Calculated properties

ZrPtCu4 (F-43m) / DFT-r2SCAN / unscreened plasma frequency 2.70 eV / Fermi velocity vF (rms) 4.12 ×10⁵ m/s / bulk resistivity × electron mean free path 30.2 ×10⁻¹⁶ Ω m²